[r2SCAN+SOC] NTi2Zn MAX phase: volume = 13.0 Å³ per atom
[HSE06] LiNbF6 (lithium hexafluoroniobate) [Fm-3m, No. 225]: density = 2.939 g/cm³, mean distance to the nearest neighbour = 1.911 Å, lattice constant a = 7.847 Å, mean distance from the Li site to its 6 nearest neighbours = 2.029 Å